Within LC-ωPBE-D3(BJ)/SMD//B3LYP-D4, the breaking of the Zr-O bond in a cluster model of ZrO2, Zr(OH)3-OZr(OH)3, on reaction with F⁻ in the aqueous phase (4 additional explicit water molecules, 1 M etchant, pathway in which the metal first binds the incoming group) (remark: this method missed its lab check; includes the metal's uptake of water; the metal may hold too few waters; forms with a further bridge, which can be much lower, were left out) is found to have a Gibbs free energy of the reactant complex relative to the separated reactants at 25 °C of -70.1 kJ/mol, a Gibbs free energy of the first transition state (Zr-F bond formation) relative to the separated reactants at 25 °C of -40.8 kJ/mol, a relative Gibbs energy ΔG of the intermediate (bond uncleaved, incoming non-water group bound to the metal, 25 °C, separated reactants as zero) of -112.5 kJ/mol, a free energy of the second transition state (Zr–O bond breaking) relative to the isolated reactants at 25 °C of -59.3 kJ/mol and a free energy of the product complex with respect to the isolated reactants at 25 °C of -89.8 kJ/mol.